Simulation summary

DFT-PBEsol run on rhombohedral HfTaC2 [R-3m], on the lattice of TaNbC2 finished: mean nearest-neighbour distance = 2.208 Å, average distance from the Hf site to its 6 nearest neighbors = 2.249 Å
DFT-PBEsol run on cubic VZr3C4 [Pm-3m], on the lattice of Zr3TaC4 finished: mean nearest-neighbour distance = 2.303 Å, average distance from the V site to its 6 nearest neighbors = 2.303 Å
DFT-r2SCAN run on Mg3Zn3Al4N8 [C2], +3% uniaxial strain along [010], other dimensions held finished: mean nearest-neighbour distance = 1.965 Å, shortest Mg–neighbor distance in the first coordination shell = 2.114 Å, maximum distance from Mg to its first-shell neighbors = 2.348 Å
DFT-PBE run on tetragonal ZrTiSi2O8 [I-4m2], on the lattice of HfZrSi2O8 finished: mean nearest-neighbour distance = 1.733 Å, average distance from the Ti site to its 8 nearest neighbors = 2.175 Å
DFT-PBEsol run on TiS2, freestanding sheet, on the lattice of SnS2 finished: mean nearest-neighbour distance = 2.468 Å, z_max − z_min of the atomic positions = 2.579 Å, average distance from the Ti site to its 6 nearest neighbors = 2.468 Å
DFT-PBEsol run on trigonal Ta2HfO6 [P-3m1], on the lattice of HfZr2O6 finished: mean nearest-neighbour distance = 2.172 Å, average distance from the Ta site to its 8 nearest neighbors = 2.179 Å
DFT-PBEsol run on tetragonal NbP [I41md], +1.5% biaxial strain in the (100) plane, other dimensions held finished: mean nearest-neighbour distance = 2.543 Å, shortest Nb–neighbor distance in the first coordination shell = 2.539 Å, maximum distance from Nb to its first-shell neighbors = 2.547 Å
PBE+D3(BJ) run on trigonal WNbS2Te2 [P3m1], +2.4% uniaxial strain along [1-100], other dimensions held finished: mean nearest-neighbour distance = 2.546 Å, shortest W–neighbor distance in the first coordination shell = 2.442 Å, maximum distance from W to its first-shell neighbors = 2.741 Å
DFT-PBE run on orthorhombic ScKBr4 [Cmmm], +1.5% shear strain between [001] and [100] finished: mean nearest-neighbour distance = 2.743 Å, shortest Br–neighbor distance in the first coordination shell = 2.593 Å, maximum distance from Br to its first-shell neighbors = 2.744 Å
rev-vdW-DF2 run on Sn2TeSe [Pmc21], on the lattice of Ge2TeSe finished: mean nearest-neighbour distance = 2.818 Å, average distance from the Sn site to its 3 nearest neighbors = 2.873 Å
DFT-PBEsol run on trigonal Ga3NPAs [P3m1], on the lattice of Al3NPAs finished: mean nearest-neighbour distance = 2.168 Å, average distance from the Ga site to its first coordination shell = 2.247 Å
DFT-PBEsol run on tetragonal ordered Ge0.5Si0.5O2 [I-4], +2% uniaxial strain along [001], other dimensions held finished: mean nearest-neighbour distance = 1.650 Å, shortest Si–neighbor distance in the first coordination shell = 1.632 Å, maximum distance from Si to its first-shell neighbors = 1.632 Å
PBE+D3(BJ) run on trigonal CaPb2I6 [P3m1], +1.5% biaxial strain in the (0001) plane, other dimensions held finished: mean nearest-neighbour distance = 3.214 Å, shortest I–neighbor distance in the first coordination shell = 3.152 Å, maximum distance from I to its first-shell neighbors = 3.245 Å
DFT-PBE run on CuMgCl4, freestanding sheet finished: mean nearest-neighbour distance = 2.418 Å, z_max − z_min of the atomic positions = 2.766 Å, unit-cell parameter a = 3.663 Å, cell length b = 6.124 Å, average distance from the Cu site to its 6 nearest neighbors = 2.469 Å
DFT (LDA) run on CsCeO2 [P4/mmm], +2% uniaxial strain along [001], other dimensions held finished: mean nearest-neighbour distance = 2.429 Å, shortest Ce–neighbor distance in the first coordination shell = 2.189 Å, maximum distance from Ce to its first-shell neighbors = 2.189 Å
DFT-PBE run on w-BN [P63mc], +3% biaxial strain in the (0001) plane, other dimensions held finished: mean nearest-neighbour distance = 1.582 Å, shortest N–neighbor distance in the first coordination shell = 1.582 Å, maximum distance from N to its first-shell neighbors = 1.607 Å
DFT-PBE run on Pb4SSeTe2 [P2/m], +5.4% shear strain between [100] and [010] finished: mean nearest-neighbour distance = 3.070 Å, shortest Te–neighbor distance in the first coordination shell = 3.202 Å, maximum distance from Te to its first-shell neighbors = 3.304 Å
r²SCAN+D3(BJ) run on trigonal ordered Sn0.5Ge0.5Se2 [P-3m1], +2% biaxial strain in the (0001) plane, other dimensions held finished: mean nearest-neighbour distance = 2.662 Å, shortest Se–neighbor distance in the first coordination shell = 2.620 Å, maximum distance from Se to its first-shell neighbors = 2.703 Å
DFT-PBE run on rhombohedral ordered In0.25Ga0.75As [R3m], on the lattice of InGa3Sb4 finished: mean nearest-neighbour distance = 2.697 Å, average distance from the As site to its 4 nearest neighbors = 2.739 Å
DFT-PBEsol run on trigonal W3VCN3 [P3m1], +0.75% shear strain between [11-20] and [1-100] finished: mean nearest-neighbour distance = 2.143 Å, shortest W–neighbor distance in the first coordination shell = 2.143 Å, maximum distance from W to its first-shell neighbors = 2.192 Å
DFT-PBEsol run on PtAsF, freestanding sheet, +3% uniaxial strain in its plane, at right angles to a shortest lattice vector finished: mean nearest-neighbour distance = 2.335 Å, z_max − z_min of the atomic positions = 2.513 Å, shortest Pt–neighbor distance in the first coordination shell = 2.307 Å, maximum distance from Pt to its first-shell neighbors = 2.406 Å, transverse in-plane strain ε_trans = -1.167 %
DFT-r2SCAN run on cubic Y2O3, +2.4% biaxial strain in the (001) plane, other dimensions held finished: mean nearest-neighbour distance = 2.294 Å, shortest Y–neighbor distance in the first coordination shell = 2.288 Å, maximum distance from Y to its first-shell neighbors = 2.363 Å
DFT-PBE run on trigonal Al2Ga [P-3m1], +3% uniaxial strain along [0001], other dimensions held finished: mean nearest-neighbour distance = 2.892 Å, shortest Ga–neighbor distance in the first coordination shell = 2.892 Å, maximum distance from Ga to its first-shell neighbors = 2.969 Å
PBE+D3(BJ) run on trigonal ScLaTe3 [P3m1], on the lattice of LaAlTe3 finished: mean nearest-neighbour distance = 2.855 Å, average distance from the Sc site to its 4 nearest neighbors = 2.762 Å